optB86b-vdW run on CdPb3S2Se2 (#166) (remark: doubtful: it includes the strain energy of another functional's geometry) finished: E_f = -0.6 eV per atom
DFT (r2SCAN) run on PtNi3Ta4Si4 (#215) finished: E_f = -0.4 eV per atom
hybrid DFT (HSE06) run on Cd3Ag2Au4 (#12) finished: E_f = -0.2 eV per atom
DFT (r2SCAN) run on Ba4Mo2SO7 (C2/m) finished: E_f = -2.4 eV per atom
BEEF-vdW run on Ni3Pt2Fe2 (#12) (remark: doubtful: it includes the strain energy of another functional's geometry) finished: E_f = -0.1 eV per atom
MACE-MPA-0 (machine-learned potential) run on Cu2Ni3Ru2 (#166) finished: E_f = 0.1 eV per atom
hybrid DFT (HSE06) run on Cr6Ta7 (#166) (remark: doubtful: it includes the strain energy of another functional's geometry) finished: E_f = 0.4 eV per atom
hybrid DFT (HSE06) run on SnO (P212121) finished: E_f = -1.2 eV per atom [measured: SnO (P4/nmm): formation enthalpy -280.3 kJ/mol (298 K)]
r2SCAN+SOC run on MoTa3As3P (#8) (remark: doubtful: it includes the strain energy of another functional's geometry) finished: E_f = -0.6 eV per atom
MACE-MPA-0 (machine-learned potential) run on Zn3Ca2Sr (#123) finished: E_f = -0.2 eV per atom
DFT (LDA) run on Zr2C (#166) (remark: doubtful: it includes the strain energy of another functional's geometry) finished: E_f = -0.7 eV per atom
DFT (r2SCAN) run on ordered CdS0.2Te0.2Se0.6 (#8) finished: E_f = -0.6 eV per atom
hybrid DFT (HSE06) run on AlCu3 (#156) (remark: doubtful: it includes the strain energy of another functional's geometry) finished: E_f = 0.0 eV per atom [measured: AlCu3 (phase not stated): formation enthalpy -16.8 kcal/mol (298 K)]
DFT (r2SCAN) run on TiO2 (#194) finished: E_f = -3.2 eV per atom [measured: TiO2 (phase not stated): formation enthalpy -944.7 kJ/mol (298 K)]
DFT (r2SCAN) run on Lu2Si2O7 (#12) finished: E_f = -3.5 eV per atom
hybrid DFT (HSE06) run on Ir3Ti2Zr3 (#193) finished: E_f = -0.9 eV per atom
r2SCAN+D3(BJ) run on YBiO4 (C2/c) finished: E_f = -2.3 eV per atom
WC run on SnZnCs2TeSe3 (#8) (remark: doubtful: it includes the strain energy of another functional's geometry) finished: E_f = -0.8 eV per atom
hybrid DFT (HSE06) run on UCs2Br6 (#225) (remark: doubtful: it includes the strain energy of another functional's geometry) finished: E_f = -1.9 eV per atom
DFT (PBEsol) run on Lu4Y3LaO12 (#6) finished: E_f = -3.6 eV per atom
hybrid DFT (HSE06) run on ordered Hf3.5Ti0.5Mo3 (#6) (remark: doubtful: it includes the strain energy of another functional's geometry) finished: E_f = 0.2 eV per atom
DFT (PBEsol) run on Sn2Y3Ge2 (#63) finished: E_f = -0.8 eV per atom
DFT (LDA) run on ordered Hf0.75Zr0.25S2 (#166) (remark: doubtful: it includes the strain energy of another functional's geometry) finished: E_f = -1.7 eV per atom
DFT (r2SCAN) run on V3B4 (#71) finished: E_f = -0.9 eV per atom [measured: formation enthalpy -486.6 kJ/mol, or -0.72047 eV/atom (298 K)]
DFT (r2SCAN) run on NbZrHfN2 (#160) finished: E_f = -1.5 eV per atom
DFT (PBEsol) run on InAl3P2Sb2 (R3m) finished: E_f = -0.2 eV per atom
DFT (LDA) run on RhVSb (#216) (remark: doubtful: it includes the strain energy of another functional's geometry) finished: E_f = -0.2 eV per atom
PET-OMat-S (machine-learned potential) run on MgZn4Se4Te (Imm2) finished: E_f = -0.8 eV per atom
r2SCAN+rVV10 run on Co6Al3Ga5 (Pm) (remark: doubtful: it includes the strain energy of another functional's geometry) finished: E_f = -0.3 eV per atom
PET-OMat-S (machine-learned potential) run on K2TiBr4I2 (C2/m) finished: E_f = -1.5 eV per atom
hybrid DFT (HSE06) run on Al2CuNi2 (#156) (remark: doubtful: it includes the strain energy of another functional's geometry) finished: E_f = -0.3 eV per atom
DFT (r2SCAN) run on PbThBr6 (#163) finished: E_f = -1.8 eV per atom